r²SCAN+SOC predicts that the (11-20) surface plane of hexagonal Se2SnTa (P-6m2, No. 187) (d_slab = 6.8 Å) has a density of electronic states g(E) within roughly 0.2 eV on either side of the Fermi level of 0.351 states/eV per atom.
B3PW91 gives tetragonal ordered Ba0.5Ca0.5Te (P4/mmm, No. 123) a calculated band gap of 2.7 eV.